First-principles data

crystal; space group; method; average volume per atom [A^3/atom]
B2NP; P3m1; PET-OMat-S (machine-learned potential); 8.8